Computed values

* ScTa2Ga4 in I4/mmm: DFT (r2SCAN) enthalpy of formation -0.42 eV/atom
* V2MoCr in P4/mmm, v_V^{0} defect, 32-atom simulation cell: r2SCAN+rVV10 electronic DOS in a window of about ±0.4 eV centered on the Fermi energy 0.888 states/eV per atom